Calculated properties

Crystal; Symmetry; Case; Method; Remark; Harmonic wavenumber [cm-1]
α-cristobalite SiO2(101) with 4.9 single silanols per nm²; -; band of the bend of OH bonded to Hf and Si (one mode per cell) at the reacting site after the step Hf-O-H* + SiH(NMe2)3 → Hf-O-SiH(NMe2)2* + HNMe2 (earlier: HfCl4 binds at O-H and loses Cl as HCl, then H2O replaces the grafted group's Cl with OH, releasing HCl (three times)), 1.6 nm² cell; r2SCAN+rVV10; "such values missed their lab check in r2SCAN+rVV10; the product may have lower forms"; 1015
polar orthorhombic HfO2; Pca21; Zr–H complex (Zr_Hf–H_i), charge +1, C1 symmetry, local vibrational mode: the highest of 3, mainly a stretch of O-H; RPBE at r2SCAN's lattice; -; 3474
(0001)-oriented β-Si3N4 with 6.0 NH2 and 6.0 NH surface species per nm²; -; "band of the Hf-N stretch of NH2 bonded to Hf (mixed with the rock of NH2 bonded to Hf and Si; one mode per cell) at the reacting site after the step N-HfCl3* + NH3 → N-HfCl2(NH2)* + HCl (earlier: HfCl4 binds at N-H and loses Cl as HCl), 1.5 nm² per periodic cell"; GGA-PBEsol; "such values missed their lab check in r2SCAN+rVV10; the product may have lower forms; less sure, as it couples to atoms that were held"; 492